Simulation summary

GaAlO3 in R-3, interstitial F by the study of a defect (r2SCAN, against HSE06's band edges) => defect's formation energy in mid-gap, under the growth that favours it 4.39 eV, mid-gap cost of interstitial F from its element 1.43 eV
hexagonal Ga5O7(OH) in P63mc, #186 by r2SCAN => bulk modulus 195 GPa
triclinic Ag8Ru8O27 in P1, #1 by r2SCAN => formation energy -0.7 eV per atom
cubic BN in F-43m, #216, (331) slab by r2SCAN+rVV10 (remark: may be polar) => surface energy 4.3 J/m²
monoclinic YBi15O24 in Pm, #6 by r2SCAN => density 8.78 g/cm³, energy above competing phases 34 meV/atom, cohesive energy 4.08 eV/atom
orthorhombic PtAg2S in Cmcm, #63 by r2SCAN => formation energy -0.2 eV per atom
triclinic LiCu3ZnSi2S7 in P1, #1, (1-10) slab by r2SCAN => surface energy 0.5 J/m²
CsTb3Ni2Cu6Si6As2 in P-4m2 by r2SCAN => formation energy -0.6 eV per atom